Computed values

compound; symmetry; functional; formation energy per atom [eV per atom]
Y2AuZn; Fm-3m; PET-MAD-S 1.6 (machine-learned potential); -0.67